PBEsol run on tetragonal In2GaP3 (100) (space group I-4m2), 6.1 Å thick film finished: E_vac − E_VBM = 5.17 eV
PBE run on low cristobalite (silica), (100) surface, 7.6 Å thick film finished: E_vac − E_VBM = 7.99 eV [observed: SiO2 (amorphous): ionisation energy = 9.4 eV]
LDA run on SnSi3 (space group P3m1), (11-20) surface, 10.0 Å film, hydrogen-capped finished: E_vac − E_VBM = 4.68 eV
HSE06 run on Al3P2As (space group P3m1), (11-20) surface, 7.8 Å film finished: E_vac − E_VBM = 6.09 eV
PBEsol+D3 run on monoclinic BiSbS3 (space group Cm), two-dimensional structure, 2-layer slab (remark: doubtful) finished: E_vac − E_VBM = 5.80 eV
HSE06 run on Ge4H, two-dimensional structure, H → Br in the outermost H layer finished: E_vac − E_VBM = 5.87 eV
HSE06@PBE run on SiGe (space group Pmma), (100) surface, 7.9 Å film, hydrogen-capped finished: E_vac − E_VBM = 4.96 eV
TPSS run on rhombohedral boron nitride, two-dimensional structure, 2-layer slab (remark: doubtful) finished: E_vac − E_VBM = 5.70 eV
PBE run on monoclinic InGaO3 (space group C2/m), (001) surface, 17.9 Å film finished: E_vac − E_VBM = 6.44 eV
r2SCAN run on ScSbSeTe2, neutral Te on the Sb site in a sheet, supercell of 35 atoms (remark: doubtful) finished: E_vac − E_VBM = 5.01 eV
PBEsol run on rhombohedral ordered InAs0.8Sb0.2 (11-20) (space group R3m), 6.6 Å thick film finished: E_vac − E_VBM = 4.86 eV
HSE06 run on rhombohedral Mg2AsCl (11-20) (space group R3m), 10.9 Å thick film finished: E_vac − E_VBM = 4.92 eV
HSE06 run on rhombohedral GeBiSbTe4 (space group R3m), two-dimensional structure, 1L (remark: doubtful: the step to a band edge, which was taken from another method's bands, may not hold here) finished: E_vac − E_VBM = 5.41 eV
PBE run on Si2As2O (space group Cmc21), (010) surface, 12.6 Å film finished: E_vac − E_VBM = 5.11 eV
PBEsol run on rhombohedral B2NP (11-20) (space group R3m), 5.8 Å thick film finished: E_vac − E_VBM = 5.37 eV
PBE+D3(BJ) run on Bi2Br3I3 (space group Cm), sheet, 1 layer (remark: doubtful) finished: E_vac − E_VBM = 6.61 eV
PBE run on Al2NP (space group R3m), (11-20) surface, 7.0 Å film finished: E_vac − E_VBM = 5.29 eV
optB86b-vdW run on monoclinic ordered WSe1.5Te0.5 (space group P2_1/m), two-dimensional structure, 2-layer slab finished: E_vac − E_VBM = 4.62 eV
PBEsol run on silicon-I (111), 6.3-Å-thick slab passivated with hydrogen finished: E_vac − E_VBM = 4.89 eV
PBEsol run on hexagonal cadmium sulfide (10-10), 7.2 Å thick film finished: E_vac − E_VBM = 5.93 eV [observed: CdS (P63mc): ionisation energy = 7.21 eV]
HSE06 run on ordered InSe0.5S0.5, two-dimensional structure finished: E_vac − E_VBM = 6.65 eV
WC run on rhombohedral ordered Cs0.5Rb0.5H (11-20) (space group R-3m), 11.0 Å thick film finished: E_vac − E_VBM = 3.01 eV
HSE06@PBE run on WMoSe4 (space group Pmma), sheet, 4 layers finished: E_vac − E_VBM = 5.01 eV
r2SCAN run on LiBiSeTe (space group Pmn21), (100) surface, 8.9 Å film finished: E_vac − E_VBM = 5.14 eV